DFT results

rev-vdW-DF2 gives the reaction NiCl2* → NiCl* + Cl* on Al/Ni-terminated NiAl(110) a breaking Ni-Cl bond distance at the TS of 2.93 Å, a ν_imag of the transition state (magnitude, slab frozen) of 19 cm-1, a total net Bader charge of the adsorbed species in the TS geometry of -1.75 e and a zero-point energy correction to the forward activation energy of -0.01 eV.